DFT results

* UIr3 (Pm-3m), (111) surface, 9.2 Å film: r2SCAN+SOC work function 4.19 eV
* Zr4CrZn3 (P4/mmm), (110) slab, film 4.6 angstroms in thickness: HISS (remark: doubtful) work function 4.08 eV